the bcc V(110) / fcc Cu(111) junction, listed from the bottom up, matched at 5:6 surface cells, strained by up to 1.9%, each crystal's close-packed rows turned from the last one's by 19° by r2SCAN meta-GGA (remark: an idealized interface) -> lower vanadium net Bader charge per unit area 4.3 e/nm², electrons lost per unit area by the upper Cu (Bader analysis, negative if gained) -4.3 e/nm²